crystal & symmetry & case & theory & remark & result \\
\hline
ZnLaScCd & No. 119 & at the lattice parameters of MgLaScCd & TASK & - & average DOS within approximately ±0.2 eV of the Fermi level 0.880 states/eV per atom; mean carrier speed at the Fermi energy 3.648 10⁵ m/s \\
B₃AlN₃As & No. 8 & - & HISS & doubtful & theoretical lowest direct band-gap energy E_dir 0.856 eV \\